Computed values

Formula, Case, Functional, Remark, Arrhenius activation energy of the surface reaction starting from the adsorbed state at 250 °C [eV], log10 of the rate constant from the adsorbed state in s⁻¹ at 250 °C, log10 of the rate constant of the reverse reaction in s⁻¹ at 250 °C, log10 of the reaction probability at 250 °C
a-SiO₂ (4.1 OH/nm²), "reaction [C2F3O2]* + Mo(CO)6 → [C2F3O2]Mo(CO)5* + CO at a full inhibitor layer of CF3COOH (bound by CF3COOH + OH* → C2O2F3* + H2O; 3.4 per nm²), 10 Pa gas pressure, 1.45 nm² cell", transition-state theory on ωB97M-V//r2SCAN+rVV10, not checked against measurements; an unconfirmed saddle; one patch of a glass that a learned potential made; the slab has a lower form; with estimated vibrations, 1.36, -0.3, 8.7, -11.8